| Crystal | Space group | Functional | 400–700 nm absorption cross section per volume of a sphere in water in the small-particle limit [μm²/μm³] | 700–1350 nm absorption cross section per volume of a sphere in water in the small-particle limit [μm²/μm³] |
|---|---|---|---|---|
| WAl6Ge | Pm-3 | r2SCAN | 6.5 | 2.2 |
| Y-Co-Al compound YCo2Al5 | Immm, no. 71 | r2SCAN | 14 | 6.6 |
| Hf-Pt-In compound HfPt12In3 | P4/mmm, no. 123 | r2SCAN | 11 | 3.5 |
| Ga-Al-Bi compound GaAlBi | P-1, no. 2 | r2SCAN | 7.7 | 2.4 |